Computed values

DFT (r2SCAN) gives Al7 Cu1 [P1̄] a calculated energy gap of 0.00 eV. PBEsol+DMFT predicts that Cl2 F2 V1 [P2/c] (pressure: 3 GPa) has a calculated energy gap of 0.00 eV. DFT (r2SCAN) predicts that Fe2 Mn1 Pt3 [P4/mmm] (remark: not the ground state) has a calculated energy gap of 0.00 eV. hybrid DFT (HSE06) predicts that Mg₃BN₃ (magnesium boron nitride) [P4/mmm] (pressure: 15 GPa) has a calculated energy gap of 1.34 eV. DFT (LDA) predicts that LT-zirconium molybdate (under uniaxial strain of +2% in the [001] direction) has a calculated energy gap of 3.12 eV. N12-SX gives Hg2 Mg2 Se3 Te1 [R3m] a calculated energy gap of 0.83 eV. LAK predicts that In4PBiSb2 [R3m] has a calculated energy gap of 0.00 eV. HSE12 predicts that ZrMoC [P31m] has a calculated energy gap of 0.00 eV. HSE12s gives full-Heusler TaFe₂Al (under biaxial strain of +2.4% in the (110) plane, other dimensions fixed) a calculated energy gap of 1.67 eV. DFT (r2SCAN) predicts that Ba1 Pd1 Sr1 Zn1 [R3m] (fixed BaSrPdAl cell) has a calculated energy gap of 0.00 eV. DFT (r2SCAN) gives B4 Ti1 Zr1 [P6/mmm] a calculated energy gap of 0.00 eV. DD-r²SCANH+SOC predicts that Cd1 P4 Si2 Zn1 [I4̄] has a calculated energy gap of 2.20 eV. HISS gives KCN (potassium cyanide) [Pnma] a calculated energy gap of 7.63 eV. r²SCAN0 gives Ag₂O₃ (silver(III) oxide) [Fdd2] (-1% equibiaxial strain in (100)) a calculated energy gap of 2.86 eV. hybrid DFT (HSE06) gives Co1 Hf2 Ir1 Si4 Zr2 [C222] a calculated energy gap of 0.00 eV. LC-ωPBE gives Cl1 Cs1 H1 Rb1 [R3m] a calculated energy gap of 9.39 eV. DD-RSH-CAM predicts that InAl2P3 [Imm2] has a calculated energy gap of 2.28 eV. hybrid DFT (HSE06) gives Ag1 At4 In1 [I4̄] (+0.8% equibiaxial strain in (001)) a calculated energy gap of 2.18 eV. hybrid DFT (HSE06) predicts that As1 Au1 [P3̄m1] (fixed PtAs cell) has a calculated energy gap of 0.00 eV. hybrid DFT (HSE06) gives Cu1 Ni1 Ta1 W1 [Pmmm] a calculated energy gap of 0.00 eV. hybrid DFT (HSE06) predicts that Ca6 Ni3 Pd2 Rh1 [Immm] has a calculated energy gap of 0.00 eV. DFT (LDA) predicts that B4 In1 N5 [Imm2] has a calculated energy gap of 1.80 eV. hybrid DFT (HSE06) gives Co3 Si1 [Pm3̄m] a calculated energy gap of 0.00 eV. In the lab, Co3 Si1 (phase not stated) shows a band gap of 0 eV (metallic, no gap). GW (G₀W₀@r²SCAN) gives Mg1 S3 Zn2 [I4̄m2] (+1.5% shear, axes [001] and [110]) a calculated energy gap of 3.95 eV.